free monolayer of h-BN, one impact of a neutral 25 eV F atom, incident along the normal, aimed at a point 0.1 Å from the highest B atom, on a line that passes 0.10 Å from B at the top and 1.38 Å from N at the top, slab at 0 K, at the moment of the greatest force on the projectile by RPBE on r2SCAN geometries (remark: not checked against measurements; one trajectory, not a mean) => potential energy change ΔE_pot from the resting slab and far-off projectile 14.57 eV
monoclinic HfO₂ (P21/c) with compensating vacancies on 3.12% of the O sites and 12.5 cat.% La successively filling adjacent cation planes perpendicular to the b axis of the polar phase, unstrained Hf₂₈La₄O₆₂ supercell by DFT (LDA) (remark: not checked against measurements) => mean electronic dielectric constant 4.96
reaction Rh(MeCp)(chd)* → Rh(chd)* + (MeCp)* on Rh(211) precovered with 1.7 (MeCp) per nm², 1.78 nm² cell, chd: 1,3-cyclohexadiene by optB88-vdW//rev-vdW-DF2 (remark: the same calculation in rev-vdW-DF2 missed its lab check on clean surfaces' barriers; an adsorbed state may be short-lived; the layer has a lower arrangement that the search missed; the barrier may be far too high, as the top wasn't joined to the reactant; no saddle, as the path falls straight to the products) => peak energy of the proposed reaction pathway with respect to the adsorbed reactant 0.48 eV
In3AlAs4 (P-43m), Re on Al's site, an ordered alloy by r2SCAN+rVV10 with HSE06 band edges (remark: a charge may not be stable) => highest stable charge state 2 e
a 6-atom Sb cluster on bare RuO2(110), lowest form found, unreacted with the surface by RPBE (remark: the same calculation in r2SCAN+rVV10 missed its lab check; a larger cell may hold a lower, longer shape; the slab's magnetism may be an artefact) => Eb/n relative to isolated adatoms (positive = attractive) 0.51 eV, E_(N−1) + E1 − EN (adsorbed clusters and isolated adatom) 0.43 eV, cluster binding energy per atom with respect to atoms in vacuum (> 0 if bound) 2.54 eV, fragmentation energy into adsorbed clusters of 4 and 2 atoms 0.07 eV, fragmentation energy into adsorbed clusters of 3 and 3 atoms 0.43 eV
interstitial C near the interface of SiO2 on 4H-SiC(1-100), 0.6 Å into the amorphous SiO2 from interface 2, bonded to 1 O + 1 Si at charge +2, bonded to 3 Si at charge -2 by DFT-HSE06 (remark: one site in one model; this method missed its lab check) => C-13 A_iso for the atom with the most unpaired spin in the -1 charge state 65.5 MHz
amorphous gallium zinc oxide with an atomic Ga:Zn ratio of 1:1, O atom (bonded to 2 Ga and 1 Zn; 3.32 Å from the defect) at interstitial H (charge +1; as a hydroxyl; nearest metals Ga at 2.4 Å, Ga at 2.5 Å, Zn at 2.8 Å, Zn at 2.8 Å and Ga at 3.0 Å) by LAK on r2SCAN geometries (remark: such values missed their lab check; a learned potential made the glass) => oxygen-17 quadrupolar coupling C_Q 5.39 MHz
m-HfO₂(-111) surface, modified from bare by replacing O with 2 Cl (3.1 nm⁻²), recoil ejection of Hf from the surface, Hf given 21.91 eV along the outward surface normal, 4 Hf-O and 2 Hf-Cl bonds to the rest of the surface, Δz = 2.33 Å below the highest atom, 1.31 nm² cell, 0 K, single run by r2SCAN molecular dynamics (remark: may be off, as the trajectory didn't conserve energy well) => polar ejection angle θ of HfCl₂O at the moment of escape 57 degrees, lateral KE of the ejected HfCl₂O as it comes clear 1.34 eV, kinetic energy of the HfCl₂O group about its centre of mass as it comes free 2.31 eV, lattice kinetic energy as the departing HfCl₂O clears the slab 4.62 eV, largest slab-atom displacement at the moment the ejected HfCl₂O comes clear 1.92 angstrom
the transition state of the gas-phase abstraction Al(CH3CH(CH3)O)(CH3)2 + H → Al(CH3CH(CH3)O)(CH2)(CH3) + H2, doublet path by ωB97X-D3(BJ) => breaking carbon–hydrogen bond distance 1.34 angstrom, bond order (Mayer) of the C–H bond undergoing cleavage 0.48, d(H–H) of the forming bond 0.96 angstrom, forming-bond H-H bond order (Mayer) 0.47
Gd-doped polar orthorhombic HfO₂ (Pca2₁) with Gd on 6.25% of cation sites and charge-compensating vacancies on 1.56% of O sites, epitaxially strained to the (001) plane of the polar phase at -2% biaxial strain, in its own lowest-energy orientation, single Hf₃₀Gd₂O₆₃ SQS by HSE06 on r2SCAN+rVV10 geometries (remark: not checked against measurements; 4f levels left out) => calculated energy gap (counting any defect levels) 4.95 eV
cubic SrTiO3 (Pm-3m) with Ge on 3.7% of the Ti sites (6.2×10²⁰ cm⁻³), periodic array of neutral dopants, at the undoped r2SCAN lattice, no spin-orbit coupling by DFT-r2SCAN (remark: not checked against measurements) => root-mean-square matrix element for electron scattering by dopants, multiplied by the cell volume, at wavevector transfer 0.54 Å⁻¹ and 0.04 eV from the band edge 43 eV Å³
amorphous gallium zinc oxide with an atomic Ga:Zn ratio of 1:5, O atom (neighbours Zn at 1.95 Å (which has 4 O), Zn at 1.97 Å (4 O), Zn at 1.99 Å (4 O), Zn at 2.01 Å (4 O); 2.16 Å from the defect) at an O vacancy (charge +2; the missing O was bonded to 4 Zn; nearest metals Zn at 2.1 Å, Zn at 2.4 Å, Zn at 2.5 Å, Zn at 2.5 Å and Zn at 3.0 Å), 1 eV smearing, energy calibration from the experimental ZnO peak position by r2SCAN with a full core hole (remark: such values missed their lab check; a learned potential made the glass) => O K-edge absorption onset at a cross section of 0.25 Mb 532.10 eV, E_centroid (O K-edge XAS, 528–548 eV) 538.79 eV, O K-edge XANES peak energy (peak 1 of 3) 534.1 eV, hν at the 2nd of 3 O K-edge absorption maxima 537.7 eV, photon energy at the 3rd of 3 O K-edge absorption maxima 547.3 eV
wurtzite ZnO (P63mc), Ir on Zn's site, charge 0, spin 3/2, about C3v symmetry, nucleus: O with 4 Zn at 1.96 to 1.98 Å, 5.02 Å from the atom with the most spin, mean of 6 alike by r2SCAN on HSE06 geometries (remark: the sign means little, as η is near 1) => ¹⁷O quadrupolar coupling constant CQ 0.16 MHz
solid C3H9BF3P (SMILES C[P+](C)(C)[B-](F)(F)F), molecular crystal, space group P21/m, 2 formula units per primitive cell by PBE0-D4//rev-vdW-DF2 (remark: the same calculation in rev-vdW-DF2 missed its lab check on differences between like compounds; melting and decomposition are ignored) => log10 of the vapor pressure in Pa at 25 °C 0.2, log10 of the vapor pressure in Pa at 50 °C 1.4, log10 of the vapor pressure in Pa at 100 °C 3.3, log10 of the vapor pressure in Pa at 150 °C 4.7, temperature at which the vapour pressure of the solid reaches 1 Torr 340 K
A-type lanthanum oxide, Co atom occupying a La lattice site, charge +1, spin 5/2, about C3v symmetry, nucleus: O with 1 Co at 1.84 Å and 3 La at 2.40 Å, 1.84 Å from the atom with the most spin by PBEsol on HSE06 geometries => isotropic part of the ¹⁷O hyperfine tensor -11.0 MHz, axial component of the ¹⁷O hyperfine tensor, (A∥ − A_iso)/2 -3.76 MHz, ¹⁷O quadrupolar coupling constant CQ -2.87 MHz, Voronoi spin population of the atom 0.353 electrons
amorphous Ga-Zn oxide (Ga:Zn = 5:1), Ga atom (bonded to 4 O; 3.32 Å from the defect) at an O vacancy holding one H (charge -1; as H on metal; the missing O was bonded to 3 Ga; nearest metals Ga at 1.5 Å, Ga at 1.5 Å, Ga at 1.8 Å, Ga at 3.3 Å and Ga at 3.5 Å) by DFT-r2SCAN (remark: such values missed their lab check; a learned potential made the glass; metals trap two of the electrons) => nuclear quadrupole coupling constant C_Q of ⁷¹Ga 27.2 MHz, η (EFG) 0.69
anatase TiO2 (I41/amd), Al on Ti's site next to N on O's site, charge +4, C1 symmetry, local vibrational mode: the highest of 4 by PBEsol at r2SCAN's lattice (remark: its lab check passed, but had no case like this; the structure may be metastable in r2SCAN) => harmonic vibrational wavenumber 1300 cm^-1
surface reaction Ni(CH₂CHCH₂)₂* → Ni(CH₂CHCH₂)(CH₂CHCH)* + H* on NiSi (111), Ni/Si-terminated, carrying 2.6 H per nm² beforehand, slab cell with a surface area of 1.16 nm² by harmonic transition-state theory on rev-vdW-DF2 (remark: this method missed its lab check on clean surfaces' barriers; the layer rearranges into a higher form than its reference, and a lower one may exist; may be too fast, as any rise to the separated fragments isn't counted) => lg(k_fwd/s⁻¹) at 200 °C 5.0, lg(k_fwd/s⁻¹) at 300 °C 6.3, lg(k_fwd/s⁻¹) at 400 °C 7.3, common logarithm of the reaction probability per surface collision from the gas phase at 300 °C, layer blocking not included 0.0
MeOH adsorbed on bare 4H-SiC(11-20), coverage 0.93 per nm², intact by HSE06-D3//r2SCAN+rVV10 (remark: the same calculation in r2SCAN+rVV10 missed its lab check; at best metastable, as a reacted form is lower in r2SCAN+rVV10) => Ead (negative values indicate attraction to the surface) -1.78 eV
wurtzite-structured Al₀.₆₇Sc₀.₃₃N(0001) thin film with ruthenium (0001) top and bottom electrodes shorted together, 8 cation planes thick, ordered alloy with zigzag chains of the rarer cation, hcp Ru strained to fit the film, abrupt single-domain model, with 1/3 N added for each outermost cation at its top interface, at the top electrode by RPBE on r2SCAN+rVV10 geometries (remark: the same calculation in r2SCAN+rVV10 missed its lab check; includes any change in the interface's bonding) => change in electron barrier height on polarisation reversal (pointing away from the electrode minus towards it) 0.07 eV
β-Si₃N₄(0001) with 6.0 OH/nm² and 6.0 NH/nm², band of the antisymmetric Hf-Cl stretch of Cl bonded to Hf (2 modes per cell) at the reacting site after the step O-H* + HfCl4 → O-HfCl3* + HCl, 1.5 nm² per periodic cell by r2SCAN+rVV10 (remark: such values missed their lab check in r2SCAN+rVV10; the product may have lower forms; less sure, as it couples to atoms that were held) => intensity-weighted average harmonic wavenumber 395 cm^-1, ω_harm (D in place of H) 397 cm^-1
an adatom of Ga on free-standing monolayer 2H-WSe2 by rev-vdW-DF2 (remark: not checked against measurements) => binding energy of the free neutral atom to the sheet (positive if bound) 1.00 eV
gaseous RhH(chd), name: (1,3-cyclohexadiene)hydridorhodium by binary-encounter-Bethe (BEB) theory on Hartree-Fock orbitals with an ωB97M-V threshold (remark: not checked against measurements) => 8 eV total electron ionisation (EI) cross-section 0.108 Å²
gaseous Sn(iPr)(NMe2)3, name: tris(dimethylamido)(isopropyl)tin by binary-encounter-Bethe (BEB) theory on G0W0 levels//ωB97X-D3(BJ) (remark: this method missed its lab check) => maximum total electron-impact ionization cross section 39.8 Å²